When CdSnN2 [R3m] is calculated with PBEsol, the density of states within about 0.2 eV of the Fermi level is 0.177 states/eV per atom and the mean Fermi velocity is 1.942 10⁵ m/s.
When monoclinic BaZr2O5 [C2/m] is calculated with PBE, the hole mass (harmonic mean over directions) is 3.856 m_e.
We ran PBE on monoclinic Y2ScBN4 [Cm] (on the lattice of Y2AlBN4) and found that its mean distance to the nearest neighbour is 1.779 Å and its mean distance from the Sc site to its 4 nearest neighbours is 2.061 Å.
We ran PBEsol on CdZn9 [Amm2] (+0.75% biaxial strain in the (001) plane) (remark: doubtful) and found that its energy relative to the unstrained cell is 0.481 meV/atom.
When orthorhombic Mo2VReS8 [Pmm2] (-1.2% biaxial strain in the (010) plane) is calculated with r2SCAN+D3(BJ), the lattice constant a is 3.145 Å, the lattice constant b is 11.92 Å, the lattice constant c is 5.423 Å, the density is 5.601 g/cm³, the mean distance to the nearest neighbour is 2.359 Å and the shortest distance from Mo to its first shell of neighbours is 2.373 Å.
When orthorhombic Ge3Si5 [Amm2] (-1% biaxial strain in the (100) plane) is calculated with PBEsol, the lowest optical phonon at the zone centre (negative if imaginary) is 71.97 cm⁻¹.
When Al2BiBr [Cm] (on the lattice of Al2SbBr) is calculated with PBE+D3(BJ), the mean distance to the nearest neighbour is 2.595 Å and the mean distance from the Bi site to its first shell of neighbours is 2.808 Å.
We ran PBEsol on HfWTi2Si4 [Pm] (-0.8% uniaxial strain along [100]) and found that its volume is 14.9 Å³/atom.
When trigonal HgZn3S4 [P3m1] (+2% biaxial strain in the (10-10) plane, other dimensions held) is calculated with MACE-MPA-0 (machine-learned potential), the energy relative to the unstrained cell is 7.542 meV/atom and the mean in-plane stress, positive in tension is 2.644 GPa.
We ran PBE+D3(BJ) on trigonal Ga4SeS3 [P3m1] (-1.6% biaxial strain in the (0001) plane) (remark: without LO-TO splitting) and found that its highest zone-center phonon is 360 cm-1.
We ran PBEsol on trigonal In4AlGaAs4Sb2 [P3m1] (-2.4% uniaxial strain along [1-100]) and found that its volume is 28.2 Å³/atom.
We ran PET-OMat-S (machine-learned potential) on trigonal GaAlSb2 [P3m1] and found that its volume is 30.1 Å³/atom.
When CuPt-ordered In2AsSb is calculated with PBE+D3, the volume is 32.5 Å³/atom.
We ran PBE on Ni2Cu3Al [Pm] (-2.4% biaxial strain in the (001) plane) and found that its lattice constant a is 4.259 Å, its lattice constant b is 2.563 Å, its lattice constant c is 12.82 Å, its density is 7.952 g/cm³, its mean distance to the nearest neighbour is 2.471 Å and its shortest distance from Ni to its first shell of neighbours is 2.456 Å.
When SnPtS4 [P-3m1] is calculated with optB88-vdW, the elastic constant C33 is 31.96 GPa, the elastic constant C44 is 14.40 GPa and the Poisson's ratio (Hill average) is 0.246.
When SnSi5C6 [P3m1] (at 6 GPa) is calculated with r2SCAN, the calculated smallest direct gap is 2.732 eV.